{"compound": "cubic SrMnO3", "system": "temperature: 300", "method": "Boltzmann equation in r²SCAN", "mean width of the phonons, as a share of their frequency, in r2SCAN at 300 K [%]": 2.9, "share of the lattice thermal conductivity that is tunnelling between modes at 300 K by the Boltzmann equation in r2SCAN [%]": 5.51}
{"compound": "Cs2Cd2InAlTe6", "space_group": "C2", "method": "Boltzmann equation in r²SCAN", "mean width of the phonons, as a share of their frequency, in r2SCAN at 300 K [%]": 9.1}
{"compound": "RbAlO2", "space_group": "Pbca", "system": "temperature: 300", "method": "Boltzmann equation in r²SCAN", "mean width of the phonons, as a share of their frequency, in r2SCAN at 300 K [%]": 6.3, "share of the lattice thermal conductivity that is tunnelling between modes in r2SCAN at 300 K [%]": 54}
{"compound": "GdAl(BO3)2", "space_group": "Ibam", "system": "temperature: 300", "method": "Boltzmann equation in r²SCAN", "mean width of the phonons, as a share of their frequency, in r2SCAN at 300 K [%]": 1.7, "share of the lattice thermal conductivity that is tunnelling between modes at 300 K by the Boltzmann equation in r2SCAN [%]": 6.45}
{"compound": "TlPb6BiNiSi6O21", "space_group": "R3c", "system": "temperature: 300", "method": "Boltzmann equation in r²SCAN", "mean width of the phonons, as a share of their frequency, in r2SCAN at 300 K [%]": 5.6, "share of the lattice thermal conductivity that is tunnelling between modes in r2SCAN at 300 K [%]": 59}
{"compound": "CeTa3S6", "space_group": "P6322", "system": "temperature: 300", "method": "Boltzmann equation in r²SCAN", "mean width of the phonons, as a share of their frequency, in r2SCAN at 300 K [%]": 0.3, "share of the lattice thermal conductivity that is tunnelling between modes at 300 K by the Boltzmann equation in r2SCAN [%]": 1.08}
{"compound": "Mn6TeO12", "space_group": "R-3", "system": "temperature: 300", "method": "Boltzmann equation in r²SCAN", "mean width of the phonons, as a share of their frequency, in r2SCAN at 300 K [%]": 2.2, "share of the lattice thermal conductivity that is tunnelling between modes at 300 K by the Boltzmann equation in r2SCAN [%]": 10.39}
{"compound": "La2O2(CO3)", "space_group": "Cmcm", "system": "temperature: 300", "method": "Boltzmann equation in r²SCAN", "mean width of the phonons, as a share of their frequency, in r2SCAN at 300 K [%]": 9.4}
{"compound": "La4Bi2Mn2O4Te", "space_group": "I4/mmm", "system": "temperature: 300", "method": "Boltzmann equation in r²SCAN", "mean width of the phonons, as a share of their frequency, in r2SCAN at 300 K [%]": 1.8, "share of the lattice thermal conductivity that is tunnelling between modes at 300 K by the Boltzmann equation in r2SCAN [%]": 4.00}
{"compound": "Ba3Pb2Si3O11", "space_group": "P-6", "system": "temperature: 300", "method": "Boltzmann equation in r²SCAN", "mean width of the phonons, as a share of their frequency, in r2SCAN at 300 K [%]": 9.2}
{"compound": "TlAlSiO4", "space_group": "Pnma", "system": "temperature: 300", "method": "Boltzmann equation in r²SCAN", "mean width of the phonons, as a share of their frequency, in r2SCAN at 300 K [%]": 20.8}
{"compound": "Ag2SiO3", "space_group": "Cmc21", "method": "Boltzmann equation in r²SCAN", "mean width of the phonons, as a share of their frequency, in r2SCAN at 300 K [%]": 15.6}
{"compound": "BaGe4O9", "space_group": "P321", "system": "temperature: 300", "method": "Boltzmann equation in r²SCAN", "mean width of the phonons, as a share of their frequency, in r2SCAN at 300 K [%]": 1.3, "share of the lattice thermal conductivity that is tunnelling between modes at 300 K by the Boltzmann equation in r2SCAN [%]": 14.60}
{"compound": "Ba2SrAu2Al2O5", "space_group": "P1", "method": "Boltzmann equation in r²SCAN", "mean width of the phonons, as a share of their frequency, in r2SCAN at 300 K [%]": 8.2}
{"compound": "potassium beta-alumina (KAl11O17)", "system": "temperature: 300", "method": "Boltzmann equation in r²SCAN", "mean width of the phonons, as a share of their frequency, in r2SCAN at 300 K [%]": 1.1, "share of the lattice thermal conductivity that is tunnelling between modes at 300 K by the Boltzmann equation in r2SCAN [%]": 12.80}
{"compound": "RaIn4Se7", "space_group": "P31", "system": "temperature: 300", "method": "Boltzmann equation in r²SCAN", "mean width of the phonons, as a share of their frequency, in r2SCAN at 300 K [%]": 13.7}
{"compound": "LaZnSbO", "space_group": "P4/nmm", "system": "temperature: 300", "method": "Boltzmann equation in r²SCAN", "mean width of the phonons, as a share of their frequency, in r2SCAN at 300 K [%]": 2.6, "share of the lattice thermal conductivity that is tunnelling between modes at 300 K by the Boltzmann equation in r2SCAN [%]": 3.61}
{"compound": "RbNaAl2(CN2)4", "space_group": "P21212", "system": "temperature: 300", "method": "Boltzmann equation in r²SCAN", "mean width of the phonons, as a share of their frequency, in r2SCAN at 300 K [%]": 3.8, "share of the lattice thermal conductivity that is tunnelling between modes in r2SCAN at 300 K [%]": 60}
{"compound": "RbTe2O6", "space_group": "Fd-3m", "method": "Boltzmann equation in r²SCAN", "mean width of the phonons, as a share of their frequency, in r2SCAN at 300 K [%]": 9.0}
{"compound": "GeSi7O16", "space_group": "P3121", "method": "Boltzmann equation in r²SCAN", "mean width of the phonons, as a share of their frequency, in r2SCAN at 300 K [%]": 1.8}
{"compound": "Tl2GaTi(AsO4)3", "space_group": "Cc", "method": "Boltzmann equation in r²SCAN", "mean width of the phonons, as a share of their frequency, in r2SCAN at 300 K [%]": 8.3}
{"compound": "TlPbBi2NiNb3O13", "space_group": "P1", "system": "temperature: 300", "method": "Boltzmann equation in r²SCAN", "mean width of the phonons, as a share of their frequency, in r2SCAN at 300 K [%]": 3.3, "share of the lattice thermal conductivity that is tunnelling between modes in r2SCAN at 300 K [%]": 31}
{"compound": "Cu5MgGe2O8", "space_group": "C2/m", "system": "temperature: 300", "method": "Boltzmann equation in r²SCAN", "mean width of the phonons, as a share of their frequency, in r2SCAN at 300 K [%]": 1.2, "share of the lattice thermal conductivity that is tunnelling between modes at 300 K by the Boltzmann equation in r2SCAN [%]": 2.00}